{"compound": "InSbTe3", "space_group": "R3m", "method": "r2SCAN+rVV10", "first-neighbor distance r(In–Te) [Å]": 2.89, "first-neighbor distance r(Sb–Te) [Å]": 2.98}
{"compound": "Cu2ScInO4", "space_group": "P-3m1, No. 164", "system": "H interstitial defect", "method": "r2SCAN with HSE06 band edges", "no-phonon line energy for hole trapping by the defect in charge state 0 [eV]": 1.13, "dFC (hole capture, initial charge state 0) [eV]": 0.31, "vertical emission energy for radiative hole capture by the 0 state [eV]": 0.83, "emission FWHM at room temperature for hole capture in charge state 0 [eV]": 0.37}
{"compound": "(10-11) Mo2GaC MAX phase surface", "system": "outermost layer Ga, subsurface Mo and C", "method": "r²SCAN", "workfunction [eV]": 4.2}
{"compound": "(10-12) HfCuGa surface", "space_group": "P6_3/mmc, No. 194", "system": "outermost layer CuGa, subsurface 2 Hf", "method": "r²SCAN", "mean in-plane tensile surface stress [N/m]": 1.4}
{"compound": "La3AgO6", "space_group": "P2/m", "system": "interstitial Ag", "method": "r2SCAN with HSE06 band edges", "remark": "further charges may be stable", "(0/-) charge transition level above the VBM [eV]": 1.69, "(0/-) charge transition level below the CBM [eV]": 0.78}
{"compound": "BeSnAsP", "space_group": "I2_12_12_1, No. 24", "system": "neutral Sn vacancy, Sn-rich", "method": "r²SCAN", "remark": "ends as As on Sn's site beside a vacancy of As", "change in net magnetic moment [Bohr magnetons]": 0.0}
{"compound": "BaZnO2", "space_group": "P3_121, No. 152", "system": "Cl substituting for O", "method": "r2SCAN with HSE06 band edges", "remark": "further charges may be stable", "N_unpaired (q = +1)": 0.00, "N_unpaired (q = 0)": 1}
{"compound": "Zn0.75Mg0.25O", "space_group": "P63mc", "system": "random alloy", "method": "r²SCAN", "mean separation between nearest-neighbor zinc and oxygen atoms [Å]": 1.98, "mean separation between nearest-neighbor magnesium and oxygen atoms [Å]": 1.97}
{"compound": "cinnabar (HgS)", "space_group": "P3_221, No. 154", "system": "In substituting for Hg", "method": "DD-RSH-CAM", "remark": "further charges may be stable", "(+/-) charge transition level above the VBM [eV]": 2.23, "(+/-) charge transition level below the CBM [eV]": 0.12}
{"compound": "Rb2TbYO4", "space_group": "P-3m1, No. 164", "system": "O vacancy, site 2d at 1/3 2/3 0.59, in the growth that favours it most", "method": "r2SCAN with HSE06 band edges", "remark": "further charges may be stable", "formation energy at the VBM for charge state +2 [eV]": -3.92, "formation energy at the VBM for charge state +1 [eV]": -1.41, "formation energy at the VBM for charge state 0 [eV]": 2.73}
{"compound": "SrTi0.75Ru0.25O3", "space_group": "Pm-3m, No. 221", "system": "random-alloy phase", "method": "r²SCAN", "average magnitude of the local Ru spin moment (atomic spheres) [Bohr magnetons]": 1.09}
{"compound": "(001) Ge surface", "space_group": "P4_32_12, No. 96", "system": "outermost layer Ge, subsurface Ge, from the bulk band edges", "experiment": "Ge (Fd-3m): ionisation energy 4.74 eV (single crystal, cleaved surface after annealing at 450 K, p-type sample, photoelectric threshold)", "method": "r²SCAN", "ionization potential [eV]": 5.2}
{"compound": "(001) Fe3Al2B2 surface", "space_group": "P2/m, No. 10", "system": "outermost layer Al, subsurface Fe", "method": "r²SCAN", "mean in-plane tensile surface stress [N/m]": 1.0}
{"compound": "ThNBr", "space_group": "P4/nmm", "system": "Br on N's site", "method": "r2SCAN+rVV10 with HSE06 band edges", "remark": "further charges may be stable", "(2+/+) charge transition level above the VBM [eV]": 3.30, "(2+/+) charge transition level below the CBM [eV]": 0.32}
{"compound": "M-YTaO4", "space_group": "C2/c", "system": "Cl on O's site, site 8f at 0.16 0.29 0.66", "method": "r2SCAN with HSE06 band edges", "remark": "further charges may be stable", "emission FWHM at room temperature for hole capture in charge state 0 [eV]": 0.66}
{"compound": "ScSeBr", "space_group": "Pmmn", "method": "r2SCAN+rVV10", "first-neighbor distance r(Sc–Br) [Å]": 2.66, "first-neighbor distance r(Sc–Se) [Å]": 2.69}